Computed values

Compound; Case; Method; O-H bond length of the most positive H [Å]; Zero-point energy [kJ/mol]; Coordination number of Mn
[Mn(C3H4N2)2(H2O)4]²⁺(aq); "octahedral, sextet, ligand bound by 2 ring N, protonated at ring N ×2; ligand, in any protonation state: imidazole"; B3LYP-D4/C-PCM with no outer waters; 0.971; 633.4; 6